First-principles data

Within RPBE, diffusion of the pair of substitutional S and a vacancy on Si sites along the coincidence interface of Si-terminated CoSi2(111) with Si-terminated 3C-SiC(111) (matched at 9:13 surface cells, rotated by 13.9°, SiC strained by 1.5% and 1.5%) (remark: the same calculation in r2SCAN missed its lab check; an idealized interface) is found to have a defect formation energy at the boundary minus that of the same defect in bulk CoSi2 of -1.50 eV.